compound, space group, case, functional, mean nearest-neighbour (NN) spacing [Å], film thickness t from the outermost nuclear positions [Å], shortest interatomic distance d_min [Å]
CdGeN2 (cadmium germanium nitride), "P3m1, No. 156", "(11-20) facet, 6.6 Å film", PBEsol, 1.900, 5.615, 1.745